Simulation summary

free-standing (100) slab of tetragonal (P42/nmc) HfO2 with 8 cation layers, Miller indices referred to a 3.6 × 3.6 × 5.2 Å cell, under +1.5% biaxial strain, clean surfaces
functional: r2SCAN+rVV10
remark: not checked against measurements
in-plane σ_bulk parallel to the 5.23 Å cell edge at the same strain (σ > 0 in tension): 4.87 GPa
yy component of the bulk stress tensor at equal strain (x along the 5.23 Å cell vector, z along the film normal, positive for tension): 3.96 GPa
absolute off-diagonal in-plane stress σxy of the equally strained bulk crystal (x ∥ 5.23 Å lattice vector): 0.04 GPa